According to AM05, orthorhombic Ru₂Ge (space group Immm, #71) has an isotropic aggregate VS of 2.178 km s⁻¹ and a θD from elastic constants of 304.2 K.
According to PBEsol, orthorhombic PdCoB₂ (space group Amm2, #38) has an isotropic aggregate VS of 3.317 km s⁻¹ and a θD from elastic constants of 535.4 K.
At the PBEsol level, orthorhombic CdCs₂Br (space group Cmcm, #63) shows an isotropic aggregate VS of 1.002 km s⁻¹ and a θD from elastic constants of 90.54 K.
At the HSE06 level, orthorhombic GaRuAl (space group Pmmm, #47) shows an isotropic aggregate VS of 3.470 km s⁻¹ and a θD from elastic constants of 451.2 K.
According to Hartree-Fock, MgCdSi2Sb2As2 (space group C2) has an isotropic aggregate VS of 2.938 km s⁻¹ and a θD from elastic constants of 319.2 K.
According to PBEsol, rhombohedral ordered Ga₀.₈Al₀.₂N (space group R3m, #160) has an isotropic aggregate VS of 4.399 km s⁻¹ and a θD from elastic constants of 650.8 K.
According to PBEsol, rhombohedral Ga₂Ti₃ (space group R3̄m, #166) has an isotropic aggregate VS of 2.885 km s⁻¹ and a θD from elastic constants of 385.2 K.
At the PET-OMat-S (machine-learned potential) level, orthorhombic In₉Zr₂Hf (space group Fmmm, #69) shows an isotropic aggregate VS of 2.114 km s⁻¹ and a θD from elastic constants of 246.3 K.